Compound & Symmetry & Functional & Result \\
\hline
MnPtAl & P63/mmc & r2SCAN meta-GGA & cell volume per atom 14.9 Å³/atom \\
WCoSi & Pnma & r2SCAN meta-GGA & density 12.14 g/cm³; cohesive energy E$_c$ 6.09 eV/atom; DOS at E$_F$ 0.47 per eV per atom \\
BaZrSe$_3$ & Fddd & HSE06 hybrid DFT & computed electronic band gap 2.25 eV \\
Cs$_3$CuF$_6$ & Fm$\bar{3}$m & GGA-PBE & ΔH$_f$ -2.27 eV/atom \\